Simulation summary

SevenNet-0 (machine-learned potential) run on monoclinic Al4N3P (space group Pm), silicon incorporated on the nitrogen sublattice (SiN) (site 2 of 3), on 1 of 12 sublattice sites finished: substitution energy = 4.58 eV
PET-OMAD-S (machine-learned potential) run on trigonal TaWSSe3 (space group P-3m1), phosphorus incorporated on the selenium sublattice (PSe) (site 2 of 3), on 1 of 18 sublattice sites (remark: doubtful: it includes the strain energy of another functional's geometry) finished: substitution energy = 1.33 eV
DFT-PBEsol run on tetragonal MgC2 (space group P42/mnm), bismuth incorporated on the magnesium sublattice (BiMg), on 1 of 16 sublattice sites finished: substitution energy = 4.56 eV
r2SCAN+SOC run on tetragonal Zr4NiGe (space group I422), arsenic incorporated on the germanium sublattice (AsGe), on 1 of 4 sublattice sites (remark: doubtful: it includes the strain energy of another functional's geometry) finished: substitution energy = -0.99 eV
SOGGA run on Ba2LaNbO6 (space group C2/m), Ga substituting for Nb, 1 in 4 (remark: doubtful: it includes the strain energy of another functional's geometry) finished: substitution energy = 7.69 eV
r2SCAN-L run on trigonal Au3In3BiSb2 (space group P3m1), gallium incorporated on the gold sublattice (GaAu) (next to 4 In and 4 Sb), on 1 of 12 sublattice sites (remark: doubtful: it includes the strain energy of another functional's geometry) finished: substitution energy = 0.42 eV
MACE-MPA-0+D3(BJ) (machine-learned potential) run on monoclinic TaOCl2Br (space group C2/m), tellurium incorporated on the chlorine sublattice (TeCl) (2-fold site), on 1 of 12 sublattice sites finished: substitution energy = 2.55 eV
r2SCAN+D4 run on orthorhombic Ba5P4 (space group Cmce), potassium incorporated on the barium sublattice (KBa) (14-fold site), on 1 of 20 sublattice sites finished: substitution energy = 1.50 eV
PET-OMat-S (machine-learned potential) run on cubic Cr3Ni (space group Pm-3n), platinum incorporated on the nickel sublattice (PtNi), on 1 of 8 sublattice sites finished: substitution energy = -0.17 eV
r2SCAN+SOC run on monoclinic Ga2AlAs3 (space group C2), silicon incorporated on the arsenic sublattice (SiAs) (site 2 of 3), on 1 of 24 sublattice sites (remark: doubtful: it includes the strain energy of another functional's geometry) finished: substitution energy = 1.78 eV
r2SCAN+SOC run on tetragonal Pt9CuSn2 (space group P4/mmm), gold incorporated on the platinum sublattice (AuPt) (site 4 of 4), on 1 of 18 sublattice sites (remark: doubtful: it includes the strain energy of another functional's geometry) finished: substitution energy = 0.26 eV
DFT-PBEsol run on rhombohedral HfNb3WC5 (space group R3m), titanium incorporated on the hafnium sublattice (TiHf), on 1 of 4 sublattice sites (remark: doubtful: the cells may differ in a second way, such as a distortion that only some of them made, so their differences needn't come from the stated change) finished: substitution energy = 0.18 eV
DFT-PBEsol run on tetragonal La2Au3ZnGa4 (space group P-4m2), aluminum incorporated on the gallium sublattice (AlGa) (site 1 of 3), on 1 of 16 sublattice sites finished: substitution energy = -0.21 eV
SOGGA run on Co2AlSi2 (space group P-3m1), Tl substituting for Al, 1 in 6 finished: substitution energy = 3.26 eV
PET-OMat-S (machine-learned potential) run on monoclinic Ni3Sb2As2 (space group P21/c), cobalt incorporated on the nickel sublattice (CoNi) (8-fold site), on 1 of 12 sublattice sites finished: substitution energy = 0.18 eV
PET-OMat-S (machine-learned potential) run on damiaoite (PtIn2), chromium incorporated on the indium sublattice (CrIn), on 1 of 16 sublattice sites finished: substitution energy = 1.63 eV